Computed values

methylated amorphous SiO2 (a model of SiOCH), with 2.8 Si-CH3 and 1.4 OH per nm², reaction WF6 → WF5* + F* (opening one of the surface's Si-O bonds), 1.45 nm² cell, gas at 10 Pa | transition-state theory on ωB97M-V//r²SCAN+rVV10 (remark: r2SCAN+rVV10 missed its lab check on sticking probabilities; one patch of a glass that a learned potential made; the slab may have a lower form; with estimated vibrations) | log10 of the forward rate constant from the adsorbed state (s⁻¹) at 250 °C 2.1
amorphous Al2O3 with 7.2 OH per nm², reaction MoCl5 → MoCl4* + Cl* at a full inhibitor layer of aniline (bound by aniline + OH* → C6H6N* + H2O; 4.5 per nm²), 1.11 nm² cell, gas at 10 Pa | transition-state theory on rev-vdW-DF2//r²SCAN+rVV10 (remark: not checked against measurements; a structure isn't fully relaxed; from a constrained structure, not a true saddle; one patch of a glass that a learned potential made; the slab has a lower form; with estimated vibrations) | log10 of the forward rate constant from the adsorbed state (s⁻¹) at 400 °C -19.7
amorphous Si3N4 with 4.3 NH2 and 4.3 NH per nm², reaction [CHO2]* + HfCl4 → Cl* + [CHO2]HfCl3 at a full inhibitor layer of HCOOH (bound by HCOOH + NH2* → CHO2* + NH3; 4.3 per nm²), 1.16 nm² cell, gas at 10 Pa | transition-state theory on optB88-vdW//r²SCAN+rVV10 (remark: not checked against measurements; its edge-sharing tetrahedra may be unusually reactive; one patch of a glass that a learned potential made; the slab has a lower form; with estimated vibrations) | log10 of the forward rate constant from the adsorbed state (s⁻¹) at 250 °C -8.5
bare Ru(0001) surface, reaction [C5H6O2]H* + Hf(MeCp)2Me(OMe) → [C5H6O2]Hf(MeCp)2(OMe)* + CH4 (Hf(MeCp)2Me(OMe) = methoxo(methyl)bis(methylcyclopentadienyl)hafnium) at a full inhibitor layer of acetylacetone (enol) (bound by Hacac → C5H7O2* + ½ H2; 2.5 per nm²), less one molecule per cell,, 1.57 nm² slab cell, gas phase at 10 Pa | transition-state theory on rev-vdW-DF2//r²SCAN+rVV10 (remark: not checked against measurements; with estimated vibrations) | log10 of the forward rate constant from the adsorbed state (s⁻¹) at 250 °C -1.6